Computed values

LAK + Landauer transport gives the B-containing Σ = 17 (530)[001] symmetrical tilt boundary in BCC Mo (interstitial site, solute coverage 1.15 atoms/nm²) (remark: the same calculation in r2SCAN missed its lab check on pure metals' clean boundaries; may not be converged) a ΔRA relative to the clean boundary of -0.064 fΩ m², an area-specific resistance of 0.873 fΩ m², an average electron reflection coefficient of 50.2 % and a Landauer conductance divided by cross-sectional area of 0.5754 ×10¹⁵ S/m².

r2SCAN + Landauer transport predicts that interstitial O at the (10 -6 -4 1)/(8 -6 -2 -9) asymmetric grain boundary (70°) of hcp Ru (site 2 of 137, sorted from most to least stable with an ML potential, 0.99 solute atoms nm⁻²) (remark: this method missed its lab check on pure metals' clean boundaries) has a ΔRA relative to the clean boundary of 0.065 fΩ m², an area-specific resistance of 0.824 fΩ m², a mean electron reflection probability for incidence from the (10 -6 -4 1) grain of 53.7 %, a mean electron reflection probability for incidence from the (8 -6 -2 -9) grain of 59.3 % and a Landauer conductance divided by cross-sectional area of 0.6859 ×10¹⁵ S/m².

PBEsol + Landauer transport predicts that Mn impurity at the fcc Cu Σ9 (221)[1-10] symmetric tilt GB (substitutional (Cu replaced), solute loading 2.61 atoms per nm²) (remark: the same calculation in r2SCAN missed its lab check on pure metals' clean boundaries; the functionals differ widely on the added resistance; what a magnetic solute adds depends strongly on the functional; may not be converged) has a ΔRA relative to the clean boundary of 0.070 fΩ m², an area-specific resistance of 0.316 fΩ m², an average electron reflection coefficient of 26.5 % and a Landauer conductance divided by cross-sectional area of 0.8382 ×10¹⁵ S/m².